Compound	Space group	System	Method	Remark	Energy of cleavage [J/m²]
ordered Hf0.5Zr0.5S2	P2/m	2D sheet, 2 layers	optB88-vdW	-	0.42
WSeTe	P63mc	sheet, 4 layers	PET-MAD-S 1.6+D3(BJ) (machine-learned potential)	-	0.46
BiSbSe3	R3m	sheet, 2 layers	LDA (VWN)	doubtful: it includes the strain energy of another functional's geometry	0.29
PtPdS4	P2/m	2D sheet, 2 layers	PBE+D3(BJ)	-	0.66
BN	Fmm2	sheet, 2 layers	rev-vdW-DF2	-	0.37
α-AgF2	Pbca	2D sheet, 2 layers	PBE+D3(BJ)	-	0.54
GeSSe	P3m1	2D sheet, 2 layers	MACE-MPA-0+D3(BJ) (machine-learned potential)	-	0.39
C	R-3m	2D sheet, 2 layers	LDA	-	0.16